First-principles data

SrMgFe2 (space group No. 139) was studied in DFT-r2SCAN (remark: the magnetic order is undecided), where its net moment equals 1.32 μB/atom.

AlWO5 (space group No. 2) was studied in HSE06+D3, where its net moment equals 0.00 μB/atom.

Within DFT-r2SCAN, Zn3WO5 (space group No. 143) is found to have a net moment of 0.00 μB/atom.

BaFe2O4 (space group No. 182) was studied in DFT-HSE06, where its net moment equals 0.00 μB/atom.

LaYMo2N6 (space group No. 61) was studied in DFT-r2SCAN, where its net moment equals 0.00 μB/atom.

Ta2B2C (space group No. 187) was studied in DFT-r2SCAN, where its net moment equals 0.00 μB/atom.

C-type FeP3O9 was studied in r²SCAN+U, where its net moment equals 0.00 μB/atom.

Within DFT-r2SCAN, NbMn (space group No. 221) is found to have a net moment of 0.00 μB/atom.

Within r²SCAN+rVV10, Bi2B9S9 (space group No. 10) is found to have a net moment of 0.00 μB/atom.

Within r²SCAN+rVV10, Si2CO6 (space group No. 63) is found to have a net moment of 0.00 μB/atom.

Within DFT-r2SCAN, BaCoGaN2 (space group No. 14) is found to have a net moment of 0.40 μB/atom.

Within r²SCAN+rVV10, Bi4O5S (space group No. 60) is found to have a net moment of 0.00 μB/atom.

Within DFT-r2SCAN, Hf2Ni5N (space group No. 11) (remark: the magnetic order is undecided) is found to have a net moment of 0.00 μB/atom.

Within r²SCAN+U, Ca3Cr2O7 (space group No. 36) is found to have a net moment of 0.00 μB/atom.

Ta2PtSn3 (space group No. 156) was studied in DFT-r2SCAN, where its net moment equals 0.00 μB/atom.

Within DFT-r2SCAN, Pt2Ga3Si (space group No. 224) is found to have a net moment of 0.00 μB/atom.

Within r²SCAN+rVV10, Cr2SiSe5 (space group P21/m) (remark: the magnetic order is undecided) is found to have a net moment of 0.00 μB/atom.

NiPd5In2 (space group I4mm) was studied in DFT-r2SCAN, where its net moment equals 0.00 μB/atom.

ScTi3Sb4 (space group P63/mmc) was studied in r²SCAN+rVV10 (remark: the magnetic order is undecided), where its net moment equals 0.00 μB/atom.

Ta2Zn4N (space group P3) was studied in DFT-r2SCAN, where its net moment equals 0.00 μB/atom.

Within DFT-r2SCAN, CoSn (space group No. 194) (remark: the magnetic order is undecided) is found to have a net moment of 0.00 μB/atom.

Within r²SCAN+rVV10, InZrSbO6 (space group P-31c) is found to have a net moment of 0.00 μB/atom.

Within DFT-r2SCAN, MgZr(SO4)3 (space group R3c) is found to have a net moment of 0.00 μB/atom.

Within DFT-r2SCAN, SrS (space group No. 194) is found to have a net moment of 0.00 μB/atom.